Task: estimate the PBEsol at r²SCAN's lattice result for a substitutional sodium impurity at the magnesium site neighboring a substitutional nitrogen impurity at the oxygen site in MgO (Fm-3m) (charge +4, Cs symmetry).
Answer: interatomic distance d_N–O from the defect N, averaged over 3 adjacent O atoms 1.438 Å and interatomic distance d_Na–O from the defect Na, averaged over 3 adjacent O atoms 2.098 Å